Computed values

With r2SCAN meta-GGA, we obtain for Li2 Na2 S3 Se1 Zr1 (P1, triclinic) a static dielectric constant of 6.4.